amorphous GaZnO_x (Ga/Zn = 5/1), Ga atom (bonded to 5 O at 1.86 to 2.06 Å), defect-free, quenched sample 5; LAK on r2SCAN geometries (remark: such values missed their lab check; a learned potential made the glass); quadrupole interaction constant C_Q of the ⁷¹Ga nucleus: -8.2 MHz
amorphous Ga2O3, Ga atom (bonded to 4 O; 3.00 Å from the defect) at an O vacancy holding one H (charge -1; as H on metal; the missing O was bonded to 3 Ga; nearest metals Ga at 1.7 Å, Ga at 1.9 Å, Ga at 2.1 Å, Ga at 3.1 Å and Ga at 3.3 Å); r2SCAN meta-GGA (remark: such values missed their lab check; a learned potential made the glass; metals trap two of the electrons; includes a lasting rearrangement of the glass); quadrupole interaction constant C_Q of the ⁷¹Ga nucleus: 20.4 MHz; asymmetry parameter η of the electric field gradient tensor: 0.25
amorphous In-Ga oxide (In:Ga = 1:5), Ga atom (bonded to 4 O at 1.86 to 1.87 Å), defect-free, quenched sample 8; r2SCAN with semicore states (remark: such values missed their lab check; a learned potential made the glass); quadrupole interaction constant C_Q of the ⁷¹Ga nucleus: -17.2 MHz
amorphous InGaO_x (In/Ga = 1/2), Ga atom (bonded to 4 O; to 5 O without the defect; 2.32 Å from the defect) at an O vacancy (charge 0; the missing O was bonded to 3 Ga; nearest metals Ga at 1.4 Å, Ga at 1.6 Å, Ga at 2.3 Å, In at 3.2 Å and In at 3.7 Å); LAK on r2SCAN geometries (remark: such values missed their lab check; a learned potential made the glass; includes a lasting rearrangement of the glass); quadrupole interaction constant C_Q of the ⁷¹Ga nucleus: -18.6 MHz